First-principles data

Q: What does DFT (PBEsol) give for TbNi₂B₆ (Immm, no. 71)?
A: The density is 7.10 g/cm³ and the states at Fermi level is 0.28 per eV per atom.

Q: What does DFT (r2SCAN) give for monoclinic lithium boronitride?
A: The density is 1.78 g/cm³, the energy above competing phases is -203 meV/atom and the cohesive energy is 4.38 eV/atom.
Experimentally, Li3BN2 (P21/c) has a density of 1.74 g/cm³ (β, monoclinic, experimental density).

Q: What does DFT (r2SCAN) give for La₄Ru₃Al₅ (Amm2, no. 38)?
A: The density is 6.74 g/cm³, the cohesive energy is 4.90 eV/atom and the states at Fermi level is 0.596 per eV per atom.

Q: What does r2SCAN+rVV10 give for HgBeO2 (Cccm)?
A: The density is 6.15 g/cm³ and the cohesive energy is 4.10 eV/atom.

Task: estimate the DFT (PBE) result for KNi₄Se₂ (Cmmm, no. 65).
Answer: density 5.87 g/cm³, energy above competing phases 58 meV/atom, cohesive energy 3.94 eV/atom and states at Fermi level 1.04 per eV per atom

Q: What does r2SCAN+rVV10 give for AgGaTeS (I2₁2₁2₁, no. 24)?
A: The density is 5.55 g/cm³ and the cohesive energy is 3.37 eV/atom.

Q: What does DFT (r2SCAN) give for BaMgAg₂ (Cmcm, no. 63)?
A: The density is 5.63 g/cm³, the cohesive energy is 2.61 eV/atom and the states at Fermi level is 0.418 per eV per atom.

Q: What does r2SCAN+rVV10 give for cadmium dibromide (CdBr₂) (R3̄m, no. 166)?
A: The density is 5.24 g/cm³, the energy above competing phases is -110 meV/atom and the cohesive energy is 2.48 eV/atom.
Experiment gives CdBr2 (hexagonal) a density of 5.19 g/cm³ (298 K).

Q: What does DFT (r2SCAN) give for Zn₂ThGe₄O₁₂ (R3̄, no. 148)?
A: The density is 6.80 g/cm³, the energy above competing phases is 19 meV/atom and the cohesive energy is 5.23 eV/atom.

Task: estimate the DFT (r2SCAN) result for AcGaGe (P3m1).
Answer: density 7.90 g/cm³, energy above competing phases -21 meV/atom, cohesive energy 4.20 eV/atom and states at Fermi level 0.17 per eV per atom

Task: estimate the rev-vdW-DF2 result for 2H-tantalum disulphide.
Answer: density 7.10 g/cm³ and states at Fermi level 0.79 per eV per atom
In the lab, it shows a density of 6.86 g/cm³ (hexagonal).

Q: What does DFT (PBE) give for SrAu2 (Imma)?
A: The density is 10.47 g/cm³, the energy above competing phases is -97 meV/atom, the cohesive energy is 3.31 eV/atom and the states at Fermi level is 0.30 per eV per atom.